Calculated properties

| compound | case | functional | remark | energy relative to the mean of the two neighbouring charge states (positive if this form is never stable) [eV] |
|---|---|---|---|---|
| a-InGaZnO₄ at a low density of 4.75 g/cm³ | O vacancy holding one H (charge 0; as H on metal; the missing O was bonded to 2 Ga and 1 Zn; nearest metals Zn at 1.7 Å, Ga at 1.7 Å, Ga at 2.7 Å, Ga at 3.6 Å and In at 3.8 Å) | HSE06 hybrid DFT | not checked against measurements; a learned potential made the glass; it may ionize in a larger cell | 0.33 |